Calculated properties

## GaCoRhFe (F-43m)
SevenNet-0 (machine-learned potential) results
formation energy: -0.33 eV/atom

## pyrite-type tin(IV) oxide (Pa-3), Zn-for-Sn substitution (Zn_Sn), site fraction 1/16
r2SCAN results
net spin moment of the cell: 2 μB
largest spin moment on one atom: 0.186 μB

## Cs2SnCl6 (cesium chlorostannate) (P-3m1)
PBEsol results
elastic constant C33: 14.00 GPa
elastic constant C44: 1.64 GPa
Poisson's ratio (Hill average): 0.309
longitudinal speed of sound in a polycrystal: 2.140 km/s
transverse speed of sound in a polycrystal: 1.125 km/s
elastic Debye temperature: 119.7 K

## GaInSb2 (Pm), neutral Sb vacancy defect (v_Sb) (site 1 of 6), 24-atom supercell, referenced to the pure elements
LDA results
remark: doubtful: it includes the strain energy of another functional's geometry
formation energy: 2.54 eV

## ZnCdSe2 (Pmn2_1)
PET-MAD-S 1.6 (machine-learned potential) results
shear modulus (Hill average): 21.06 GPa
Young's modulus (Hill average): 55.85 GPa
Poisson's ratio (Hill average): 0.326
longitudinal speed of sound in a polycrystal: 3.868 km/s
transverse speed of sound in a polycrystal: 1.966 km/s
elastic Debye temperature: 222.7 K

## ZnAuRh2Ba4(11-20) surface (P-6m2), t_film = 9.0 Å
r2SCAN results
work function: 2.50 eV

## CrTi3CN3 (R3m), neutral N vacancy defect (v_N) (site 2 of 3), 32-atom supercell, referenced to the pure elements
BEEF-vdW results
remark: doubtful: it includes the strain energy of another functional's geometry
formation energy: 1.57 eV

## B19 PdTi(100) surface (Pmma), t_film = 13.6 Å
PBEsol results
theoretical band gap: 0.00 eV

## In8Au4TiZr3 (I4/mmm)
PBEsol results
density of states within about 0.4 eV of the Fermi level: 0.448 states/eV per atom
energy of mixing from TiAuIn2 and ZrAuIn2 in the P4/mmm structure: 4.020 meV/atom

## Zr3S5Te (P31m), freestanding sheet, thickness 1 layer
PET-MAD-S 1.6+D3(BJ) (machine-learned potential) results
cleavage energy: 0.33 J/m2

## La2Ir3NiP4 (P-4m2), neutral Ir vacancy (5-fold site), 40-atom cell
r2SCAN results
mean outward shift of the defect site's first shell of neighbours: 0.114 Å
largest shift of a host atom: 0.411 Å

## EuI2 (europous iodide) (Pnma), (001) surface, t_film = 8.2 Å
HISS results
electron affinity: 2.94 eV

## BaAg2Al, (11-20) film, about 11 Å thick (on the ordered crystal's own axes), with Cu for the outermost Ag
r2SCAN results
work function: 3.06 eV

## PtMoHf2Si2 (Pmn2_1)
PBEsol results
bulk modulus: 197 GPa

## In2CuNiPd (P3m1), neutral Cu-on-Pd antisite defect (Cu_Pd) (next to 3 Cu, 5 In and 3 Ni), supercell of 30 atoms
r2SCAN results
mean outward shift of the defect site's first shell of neighbours: -0.044 Å
largest shift of a host atom: 0.079 Å

## MoO2 (molybdenum(IV) oxide), thin film exposing the (111) face, thickness ~8 Å, S replacing the outermost O atoms
MGGAC results
largest spin moment on one atom: 1.823 μB